Calculated properties

Formula; Space group; System; Method; Remark; Result
iridium monosilicide; Pnma, #62; V_Ir–He complex, He next to 6 Si and 4 Ir; r2SCAN; not checked against measurements; "binding energy of interstitial helium to the vacancy excluding ZPE (positive for attraction) 1.91 eV; interstitial He–vacancy binding energy including zero-point energy (positive = attractive) 1.95 eV"
B at the Σ9 (114)[1-10] symmetric tilt grain boundary in fcc Ir; -; 0.8 solute atoms per nm²; PBEsol; "the same calculation in r2SCAN missed its lab check; a lower structure may exist"; E_seg at the most stable site (reference: most stable site in bulk Ir, negative = bound) -1.90 eV
wurtzite ZnO; P63mc; Cu on Zn's site next to Sn on Zn's site, charge +2, spin 1/2, about C1 symmetry, nucleus: O with 4 Zn at 1.96 to 1.98 Å, 4.88 Å from the atom with the most spin; r²SCAN on HSE06 geometries; -; "¹⁷O CQ -0.34 MHz; ∫(ρ↑ − ρ↓) dV over the atom's Voronoi cell 0.008 electrons"
bare β-Ga2O3(010); -; top Ga atom (originally bonded to 3 O) carrying 3 Cl and 1 PEt3 (the surface has 3 H on its O atoms), 1.37 nm² cell; r²SCAN+rVV10; "a state may be metastable; the surface is metastable, as it has a lower form"; "Bader charge on Ga 1.69 e; total Bader charge on the ligands -1.55 e; distance the Ga atom is displaced outwards 1.90 Å; bond length from the Ga atom to its nearest bonded surface atom 1.84 Å; number of unbroken bonds between the Ga atom and the surface 2"
lone rhenium atom on a free-standing one-layer 1T-TiS₂ membrane with one missing S atom in the top face; -; -; rev-vdW-DF2 on r²SCAN+rVV10 geometries; "not checked against measurements; a trap on the path costs more to leave"; "through-sheet diffusion barrier from above, starting at the landing site 0.49 eV; ΔE‡ for upward passage through the sheet, relative to the landing site on the lower face 1.07 eV"
molybdenum disilicide; I4/mmm, #139; Bi on the Mo site; r2SCAN; -; "net Bader charge of bismuth 0.28 e; magnetic moment on the Bi atom 0 Bohr magnetons; trace of the relaxation volume tensor 19.5 Å^3; closest Bi-Si contact 2.81 Å; closest Bi-Mo contact 3.20 Å"
elementary step CHCHCHCHCCHCH* + * → CHCHCCHCH* + C₂H₂* on Rh(100); -; -; harmonic transition-state theory on r²SCAN+rVV10//rev-vdW-DF2; the same calculation in rev-vdW-DF2 missed its lab check on barriers; "log10 of the forward rate coefficient in s⁻¹ at 200 °C 4.4; log10 of the forward rate coefficient in s⁻¹ at 300 °C 6.0; log10 of the forward rate coefficient in s⁻¹ at 400 °C 7.2; log10 kb (s⁻¹ per site, unit coverages) at 300 °C 0.2"
vapor-phase conversion of WBr₅ and Al(CH₃)₂Cl into WBr₄Cl and Al(CH₃)₂Br by exchange of ligands; -; -; collision-limit rate theory on r²SCAN-D4//ωB97X-D3(BJ); "not checked against measurements; no saddle was found, and the real rate may be far lower; strong spin-orbit coupling is left out"; "upper bound on log10(k∞/cm³ molecule⁻¹ s⁻¹) at 100 °C -9.9; upper bound on log10(k∞/cm³ molecule⁻¹ s⁻¹) at 200 °C -9.9; upper bound on log10(k∞/cm³ molecule⁻¹ s⁻¹) at 300 °C -9.8; upper bound on log10(k∞/cm³ molecule⁻¹ s⁻¹) at 400 °C -9.8"
gaseous MgCp(iPr); -; name: (cyclopentadienyl)(isopropyl)magnesium; B2GP-PLYP-D3(BJ)//ωB97X-D3(BJ); not checked against measurements; "IP_vert 7.98 eV; IE_ad 7.23 eV"
a-In–Ga–Zn–O with cation ratio In:Ga:Zn = 3:1:2; -; "O atom (bonded to 3 In and 1 Zn; 3.99 Å from the defect) at an O vacancy (charge +2; the missing O was bonded to 2 In and 1 Zn; nearest metals Zn at 2.2 Å, In at 2.6 Å, In at 2.6 Å, Zn at 2.9 Å and In at 3.1 Å)"; r2SCAN; "such values missed their lab check; a learned potential made the glass"; "NQCC C_Q for ¹⁷O -2.00 MHz; EFG asymmetry parameter η 0.60"
a-In–Ga–Zn–O with cation ratio In:Ga:Zn = 3:2:1; -; "O atom (bonded to 2 In and 2 Ga; 3.39 Å from the defect) at an O vacancy holding one H (charge +1; as H on metal; the missing O was bonded to 2 In, 1 Ga and 1 Zn; nearest metals Ga at 1.9 Å, Zn at 2.1 Å, In at 2.3 Å, In at 2.7 Å and In at 3.2 Å)"; r2SCAN; "such values missed their lab check; a learned potential made the glass"; "NQCC C_Q for ¹⁷O 2.77 MHz; EFG asymmetry parameter η 0.57"
diamond cubic silicon; Fd3̄m, #227; complex formed by a substitutional Te atom and a substitutional Ga atom, in its lowest form at each charge; HSE06; -; "lowest eigenvalue of the elastic dipole tensor in charge state +1, with the Fermi level at the VBM (positive for lattice expansion) 9.4 eV; middle eigenvalue of the elastic dipole tensor, charge state +1, EF at the valence band maximum (positive for lattice expansion) 10.0 eV; maximum eigenvalue of the elastic dipole tensor Pij for q = +1 and EF = E_VBM (positive = expansive) 10.0 eV"